Computed values

| Crystal | System | Functional | Sn(central)–O(leaving) Wiberg index | WBI of the forming Sn–Cl bond |
|---|---|---|---|---|
| the first transition state in the aqueous cleavage of the Sn-O bond of Sn(OH)3-OZn(OH)(H2O)2 (a cluster model of an oxide of In, Ga, Zn or Sn, such as IGZO or ITO) by HCl | 3 further explicit waters, etchant at 1 mol/L, its parts already together, a path on which the metal first binds the new group; at this point: Sn-Cl forms | ωB97M-V/SMD//B3LYP-D4 | 0.50 | 0.08 |